At the HSE06 level, the Ta-Al pair (Ta_Hf–Al_Hf) in polar orthorhombic HfO2 (No. 29) (remark: some electrons of Al_Hf–Ta_Hf(-6) may be the host's own; Al_Hf–Ta_Hf(-6) may not be converged) shows a metastable transition level ε(−6/−7) measured from the VBM of 6.06 eV and a metastable transition level ε(−6/−7) measured down from the CBM of 0.02 eV.